With HSE06, we obtain for LaZnGa3 (I4mm, #107) a lowest optical phonon at the zone centre (negative if imaginary) of 47.60 cm⁻¹.
With optB86b-vdW, we obtain for Ta2CSn (R-3m, #166) an energy of formation of -0.37 eV/atom.